Simulation summary

Formula	Symmetry	System	Functional	Remark	Result
RaSr3S4	Cmmm, orthorhombic	-	LDA+SOC	-	isotropic shear modulus μ (Hill approximation) 32.06 GPa; VRH-averaged elastic modulus E 80.43 GPa; VRH Poisson's ratio 0.255
MgSc2O (11-20)	R3m, rhombohedral	9.6 Å slab	r2SCAN+D3(BJ)	-	E_vac − E_F 3.21 eV
Ta2MoN3	P-6m2	P substituting for N (next to 6 Ta), 1 in 12	mBEEF	doubtful: it includes the strain energy of another functional's geometry	substitutional energy 2.97 eV
SrAu2SnSe4 (010)	I222, orthorhombic	11.8 Å slab	HSE12s	-	conduction band minimum below the vacuum level 4.03 eV
CuCr2O4	Fd-3m, cubic	neutral Cr on the Cu site (Cr_Cu), 28-atom cell, chemical potentials of the pure elements	r2SCAN meta-GGA	-	ΔE_f -2.32 eV
In3Al2N2P3	Imm2	(010) surface, 7.7 Å film	r2SCAN+rVV10	-	conduction band minimum below the vacuum level 4.29 eV
Sc6NiGa5	Cmmm	(010) surface, 20.8 Å film	HSE06 hybrid DFT	doubtful: the result may have an error that comes from the set-up or the analysis	E_vac − E_F 3.91 eV
MoAl5	C2/c, monoclinic	Y-for-Mo substitution (Y_Mo), 1-in-6 replacement	r2SCAN+D3(BJ)	-	density of states N(E) averaged over approximately E_F ± 0.4 eV 0.246 states/eV per atom
Nb3W5Mo8	Cmmm	Zr substituting for Nb (site 1 of 2), 11.1% Zr	r2SCAN meta-GGA	-	unit-cell parameter a 3.181 Å; unit-cell edge length b 4.511 Å; c-axis length 36.04 Å; average bond length at the dopant site (8 nearest neighbors) 2.819 Å; relative change in volume per atom 0.396 %
InAlAsSb	P3m1, trigonal	Mg-for-In substitution (Mg_In) (next to 1 As and 3 Sb), 1-in-8 replacement	HSE06 hybrid DFT	-	substitutional energy -0.11 eV
Sr2SbBr	R-3m, rhombohedral	neutral Br vacancy (V_Br), 28-atom supercell	r2SCAN meta-GGA	-	theoretical HOMO-LUMO gap 0.447 eV
Y2Cu2Ga	Cmmm, orthorhombic	-	r2SCAN meta-GGA	-	formation enthalpy -0.44 eV/atom
MnFe2Pt8 (100)	C2/m, monoclinic	13.3 Å slab	vdW-DF2	doubtful: it includes the strain energy of another functional's geometry	E_surf 1.35 J m⁻²
K2Ca2PAs	P4mm, tetragonal	neutral Ca vacancy (V_Ca), 24-atom supercell	DFT (PBEsol)	-	total magnetization of the cell 2 μ_B; largest single-site spin moment (m_max) 0.319 μ_B
PdAg3 (100)	Pmmn, orthorhombic	9.3 Å slab	BLYP	-	E_vac − E_F 4.27 eV
Y8BTe4Se3	R-3m, rhombohedral	I-for-Te substitution (I_Te) (site 1 of 2), 1-in-8 replacement	DFT (PBEsol)	-	substitutional energy 0.31 eV